{"compound": "amorphous In-Ga oxide (In:Ga = 2:1)", "system": "O atom (bonded to 4 In at 2.11 to 2.26 Å), defect-free, quenched sample 8", "method": "r2SCAN", "remark": "such values missed their lab check; a learned potential made the glass", "¹⁷O quadrupolar coupling constant C_Q [MHz]": -2.45, "electric-field-gradient (EFG) asymmetry η": 0.72}
{"compound": "the reaction HfH(cyclo[CCHCHCHCH])(NH)Cl* → HfH(NH)Cl* + cyclo[CCHCHCHCH]* on Hf/N-terminated HfN(100)", "method": "rev-vdW-DF2", "remark": "this method missed its lab check; the saddle has no imaginary mode on a rigid slab; an earlier saddle may be higher", "activation barrier relative to the adsorbed reactant [eV]": 1.08}
{"compound": "amorphous Ga-Zn mixed oxide with a molar Ga-to-Zn ratio of 1:2", "system": "O atom (bonded to 1 Ga and 2 Zn at 1.83 to 1.99 Å), defect-free, quenched sample 7", "method": "HSE06 on r2SCAN geometries", "remark": "such values missed their lab check; a learned potential made the glass", "¹⁷O quadrupolar coupling constant C_Q [MHz]": 3.97}
{"compound": "surface-hydroxylated α-Al2O3(0001) with bridge-bonded OH at an areal density of 15.3 nm⁻²", "system": "band of the symmetric C-H stretch of CH3 bonded to Si (2 modes per cell) at the reacting site after the step O-H* + O-SiMe2(NMe2)* → (O)2SiMe2* + HNMe2 (earlier: SiMe2(NMe2)2 binds at O-H and loses NMe2 as HNMe2), 1.4 nm² cell", "method": "PBEsol", "remark": "the product may have lower forms", "average length of the stretching bonds [Å]": 1.104}
{"compound": "Ga on As's site near the interface of Al2O3 on cation-terminated In0.5Ga0.5As(001)", "system": "0.7 Å into the In0.5Ga0.5As from interface 2, the lower cation-terminated (001) face of In0.5Ga0.5As against Al2O3, at a site bonded to 2 Ga + 2 In", "method": "TASK", "remark": "one site in one model; a metastable level in HSE06; includes a wider rearrangement of the stack; the defect moves or rebonds away from this site; not converged with the cell's size; the same calculation in HSE06 missed its lab check", "+2/+1 trap level above the In0.5Ga0.5As valence band edge [eV]": 0.46, "+1/0 trap level above the In0.5Ga0.5As valence band edge [eV]": 0.09}
{"compound": "4H-SiC", "space_group": "P63mc", "system": "B on C's site next to Ge on Si's site, 4H polytype, charge +1, spin 1, on the hexagonal site of Si and the quasi-cubic site of C, about C1 symmetry, nucleus: Si with 3 C at 1.87 to 1.88 Å and 1 B at 2.00 Å, 2.0 Å from the atom with the most spin", "method": "HSE06", "remark": "the ground state is unsure; the isotropic part lacks core polarization", "²⁹Si A-tensor principal component of least magnitude [MHz]": -13.2, "middle principal silicon-29 HFC value by magnitude [MHz]": 13.3, "largest-magnitude principal component of A(²⁹Si) [MHz]": 13.8}
{"compound": "gaseous VEtCl3", "system": "name: trichloro(ethyl)vanadium", "method": "CCSD(T)//ωB97X-D3(BJ)", "remark": "not checked against measurements", "EA_vert [eV]": 2.69, "AEA [eV]": 3.14}
{"compound": "Pca2₁ HfO2 with Ca on 6.25% and Nb on 12.5% of the cation sites", "system": "stress-free, one quasi-random Hf26Nb4Ca2O64 cell, single domain, axis 1 the long one and 3 along the polarization as counted from fluorite", "method": "HSE06", "remark": "not checked against measurements; linear only in small strains", "piezoelectric tensor component d33 [pm/V]": -1.0, "piezoelectric tensor component d31 [pm/V]": -6.9, "piezoelectric tensor component d32 [pm/V]": -1.7, "piezoelectric tensor component d15 [pm/V]": -4.0, "piezoelectric tensor component d24 [pm/V]": 9.4, "effective thin-film piezoelectric constant d33,f, clamped in plane, along c [pm/V]": -3.14}
{"compound": "isolated Sb atom on TiN(111) capped with a complete layer of O on the lattice sites of the next N layer", "method": "r2SCAN+rVV10", "remark": "this method missed its lab check on barriers; an idealized termination", "adatom migration barrier for hopping in the most favourable direction [eV]": 0.310}
{"compound": "β-Si3N4", "system": "boron–carbon complex (BSi–CN), on the N site with 3 Si neighbours at a mean 1.73 Å, net spin 0 μB at charge 0 and 1 μB at charge -1", "method": "r2SCAN", "remark": "such barriers missed their lab check, and real ones can be far lower", "classical hole capture barrier at charge -1 from the configuration coordinate diagram [eV]": 0.10}
{"compound": "an extra Ni atom in amorphous ZrSiO4", "system": "charge +2, mean over cells", "method": "r2SCAN", "remark": "a learned potential made the glass", "Bader charge on the nickel (Ni) atom at the migration transition state [e]": 1.27, "net spin moment at the transition state of migration [μ_B]": 2, "NN distance of Ni (migration transition state, TS) [Å]": 1.95, "saddle-point strain energy of the amorphous network during migration [eV]": 2.48}
{"compound": "SiO2 on 4H-SiC(0001) and (000-1)", "system": "C atom (bonded to 1 Cl at 1.77 Å and 3 Si at 1.87 to 1.88 Å; bonded to the added Cl; 1.0 Å into the 4H-SiC from the interface at the C face (000-1) of 4H-SiC) at a C dangling bond (backed by three Si) with added Cl (charge 0; 0.1 Å into the 4H-SiC from the interface at the C face (000-1) of 4H-SiC) in a stack", "method": "PBEsol ΔSCF on HSE06 geometries", "remark": "atoms' shifts narrowly missed their lab check; one small model of the interface", "ΔBE(C 1s) vs. the interior average of defect-free 4H-SiC [eV]": 1.36, "initial-state contribution to the C 1s core-level shift relative to the mean line position inside defect-free 4H-SiC [eV]": 1.12, "screening contribution to the C 1s binding-energy shift, referenced to the average peak position inside the 4H-SiC without the defect [eV]": 0.24}
{"compound": "ferroelectric orthorhombic HfO2", "system": "yttrium–vacancy complex (YHf–VO), charge +2, spin 1/2, on the O site with 3 Hf at a mean 2.10 Å, about C1 symmetry, nucleus: Hf with 7 O at 2.05 to 2.21 Å, 2.13 Å from the atom with the most spin", "method": "DD-PBE0 on HSE06 geometries", "remark": "the electron may be partly the host's own; the isotropic part lacks core polarization", "A_iso(¹⁷⁷Hf) [MHz]": -21.7, "axial part (A∥ − A_iso)/2 of the ¹⁷⁷Hf hyperfine tensor [MHz]": 0.69}
{"compound": "gas-phase dissociative ionization e⁻ + LaEt2(OH) → LaEt(OH)⁺ (rearranged) + C2H5 + 2 e⁻", "method": "CCSD(T)//ωB97X-D3(BJ)", "remark": "not checked against measurements", "0 K thermochemical threshold energy [eV]": 7.33}
{"compound": "reaction 5 Ni(tmeda)Cl2(g) + 13/2 [Al(N(CH3)2)3]2(g) → Ni5Al3(s) + 10 Al(N(CH3)2)2Cl(g) + 5 tmeda(g) + 19 CH3NCH2(g) + 19/2 H2(g)", "system": "tmeda: tetramethylethylenediamine", "method": "RPBE//rev-vdW-DF2", "remark": "this method missed its lab check, putting depositions too far uphill", "electronic energy of reaction [eV]": 13.85, "Δ_rG at 200 °C, p_i = 1 bar for every gas [eV]": -16.49, "Δ_rG at 300 °C, p_i = 1 bar for every gas [eV]": -21.92, "Δ_rG at 400 °C, p_i = 1 bar for every gas [eV]": -27.35}
{"compound": "alpha-quartz GeO2", "space_group": "P3121", "system": "vacancy of Ge next to a vacancy of O, charge -2", "method": "r2SCAN", "Bader charge of one O atom 0.7 Å from the defect center [e]": -1.29, "Bader charge of one Ge atom 1.2 Å from the defect center [e]": 2.55, "Bader charge of one Ge atom 2.2 Å from the defect center [e]": 2.52, "average net Bader charge of 2 oxygen atoms at a distance of 2.4 Å from the defect centre [e]": -1.29, "Bader charge of one O atom 2.5 Å from the defect center [e]": -1.28, "Bader charge of one O atom 3.0 Å from the defect center [e]": -1.28}
{"compound": "Br/InP(110) with 8.2 Br atoms nm⁻² adsorbed on the originally clean surface", "system": "1.47 nm² cell", "method": "r2SCAN+rVV10", "remark": "a rebuilt layer, which a real surface needn't reach; from a provisional projection", "pre-modification mean ICOHP of the back bonds to P that survive, at surface In that becomes bonded to 1 added Br [eV]": -4.33, "mean ICOHP of the intact In–P back bonds after modification, for surface In bonded to 1 added Br [eV]": -3.49}
{"compound": "SiH(CH3)3 adsorbed on a (0001) ruthenium surface already carrying 2.5 acetylacetonate groups per square nanometer", "system": "1.59 nm² cell, acac: acetylacetonate", "method": "rev-vdW-DF2", "C–Si bond length in the adsorbate [Å]": 1.88, "Si–H bond length in the adsorbate [Å]": 1.50}
{"compound": "the aqueous cleavage of the Hf-O bond of Hf(OH)3-OHf(OH)3 (a cluster model of HfO2) by HF", "system": "1 further explicit water, etchant at 1 mol/L, a path on which the metal first binds the new group", "method": "r2SCAN-D4/SMD//B3LYP-D4", "remark": "this method missed its lab check; the metal has fewer neighbors than in many solids, so may react far more easily than its film; the metal may hold too few waters; ωB97M-V's barriers on metals are below measured ones; forms with a further bridge, which can be much lower, were left out", "ΔG‡ at 25 °C (maximum rise in G from the reactants or any prior minimum) [kJ/mol]": 64.4, "log10 of the Eyring rate constant per bond (s⁻¹) at 25 °C and 1 M etchant": 1.5}
{"compound": "amorphous phase of In-Ga-Zn-O with 2:1:3 cation stoichiometry", "system": "O atom (bonded to 1 In and 3 Zn; 3.21 Å from the defect) at an O vacancy holding one H (charge -1; as H on metal; the missing O was bonded to 1 In and 3 Zn; nearest metals In at 1.6 Å, Zn at 2.0 Å, Zn at 2.0 Å, Zn at 2.2 Å and Zn at 3.1 Å)", "method": "LAK on r2SCAN geometries", "remark": "such values missed their lab check; a learned potential made the glass; it may ionize in a larger cell; metals trap two of the electrons, and in HSE06 such forms are almost never as stable as charge +1", "¹⁷O quadrupolar coupling constant C_Q [MHz]": 2.38}
{"compound": "reaction RuCl4* + Si* → RuCl3* + SiCl* on Ru/Si-terminated CsCl-type RuSi(110) precovered with 14.4 Si per nm²", "system": "0.97 nm² cell", "method": "harmonic transition-state theory on optB88-vdW//rev-vdW-DF2", "remark": "the same calculation in rev-vdW-DF2 missed its lab check on clean surfaces' barriers; the surface itself rearranges; the layer rearranges into a higher form than its reference, and a lower one may exist; an adsorbed state may be short-lived; only an estimate, as no saddle converged", "base-10 logarithm of the per-site reverse rate constant in s⁻¹ at 300 °C and unit coverages": -27.7}
{"compound": "ScCp2 adsorbed on Sc/Si-terminated ScSi(010) (axes c < a < b)", "method": "rev-vdW-DF2", "adsorbate net charge from Bader charge analysis [e]": -0.51, "change in work function due to adsorption of one adsorbate per 1.6 nm² [eV]": -0.13, "ω_max of the adsorbate (harmonic) [cm⁻¹]": 3156}
{"compound": "oxidation of the Ge–H bond in the SiGe cluster model GeH2(SiH3)–H by H2SO5 in aqueous solution", "system": "3 further explicit waters, etchant at 1 mol/L, its parts already together, one-step oxidation", "method": "ωB97M-V/C-PCM//B3LYP-D4", "remark": "this method missed its lab check; probably too high, as this functional overestimates saddles with a long O-O bond", "transition-state Gibbs free energy relative to separated reactants, Ge-O and H-O formation, Ge-H and O-O cleavage and H transfer at 25 °C [kJ/mol]": 148.6}
{"compound": "HfSi2", "space_group": "Cmcm", "system": "C49 structure, axes c < a < b, in tension along [010], other stresses relaxed", "method": "RPBE", "remark": "not checked against measurements", "engineering tensile strain at peak stress [%]": 20}